DFT results

substrate-free HfO₂ film 6 cation layers thick, cut parallel to the (001) plane of the monoclinic P21/c crystal, 2×1 in-plane supercell, bare slab, 2 Sc replacing Hf plus 1 O vacancy in a 53 Å² cell, dopants in the topmost cation layer / PBEsol on r2SCAN+rVV10 geometries (remark: not checked against measurements) / E_sol, Sc from bixbyite Sc₂O₃, monoclinic HfO₂ given off -0.187 eV per Sc / change in vacuum-level offset upon doping (face nearer the dopants minus far face) -0.27 eV
Nb in place of one Ni atom 4.3 Å below the Al-terminated NiAl(100) surface / RPBE on rescaled rev-vdW-DF2 geometries (remark: the same calculation in rev-vdW-DF2 missed its lab check on pure metals; the clean slab may be magnetic) / Nb_Ni defect formation energy (μ_Nb from solid Nb, μ_Ni from ferromagnetic bulk Ni) 2.38 eV